Computed values

[AM05] Tl4H2SeSBr2 (Pm) (remark: doubtful: it includes the strain energy of another functional's geometry): mixing enthalpy with respect to P21/m Tl2HSBr and P21/m Tl2HSeBr = 0.879 meV per atom